First-principles data

amorphous SiO2 with 4.1 OH groups/nm², C atom (in C6H16N2Zr; bonded to 3 H and N; one of 2 alike) of the adsorbed product of the step O-H* + O-Zr(NEtMe)3* → (O)2Zr(NEtMe)2* + HNEtMe (earlier: Zr(NEtMe)4 binds at O-H and loses NEtMe as HNEtMe), coverage 0.69 × 10¹⁴ cm⁻² | r2SCAN+rVV10 (remark: one small patch, and a learned potential made the glass; the surface is metastable, as it has a lower form; the product may have lower forms) | shortest bond length C-H: 1.09 Å | longest bond length C-H: 1.10 Å | bond length C-N: 1.45 Å | height above the adsorbate-free surface's top heavy atom: -0.5 Å
bare Cu(111), C atom (bonded to 3 H and N; one of 8 alike) of intact adsorbed Ge(NMe2)4, coverage 1.14 per nm² | r2SCAN+rVV10 | shortest bond length C-H: 1.09 Å | longest bond length C-H: 1.10 Å | bond length C-N: 1.47 Å | height above the adsorbate-free surface's top heavy atom: 2.9 Å
hydroxylated MgO(111) substrate with 13.1 × 10¹⁴ bridging OH groups/cm², C atom (bonded to 3 H and Ga; one of 3 alike) of intact adsorbed GaMe3, coverage 1.09 × 10¹⁴ cm⁻² | r2SCAN+rVV10 | shortest bond length C-H: 1.09 Å | longest bond length C-H: 1.10 Å | bond length C-Ga: 2.00 Å | height above the adsorbate-free surface's top heavy atom: 2.9 Å
clean Ni(111), C atom (in C2H5Zn; bonded to 3 H and C) of the adsorbed product of the step ZnEt2 → ZnEt* + Et*, coverage 1.20 × 10¹⁴ cm⁻² | r2SCAN+rVV10 (remark: the product may have lower forms) | shortest bond length C-H: 1.09 Å | longest bond length C-H: 1.10 Å | bond length C-C: 1.53 Å | height above the adsorbate-free surface's top heavy atom: 4.0 Å